Simulation summary

| Formula | Symmetry | System | Theory | Result |
|---|---|---|---|---|
| Rh₂Ga₉ | Pc, #7 | r2SCAN structure, axes b < a < c | HSE06 | product ρλ of resistivity and mean free path (constant mean free path, from the conductivity's mean over directions) 31.2 ×10⁻¹⁶ Ω m² |
| CsCl-type YAu | - | r2SCAN structure | LAK | product ρλ of resistivity and mean free path (constant mean free path) 12.0 ×10⁻¹⁶ Ω m² |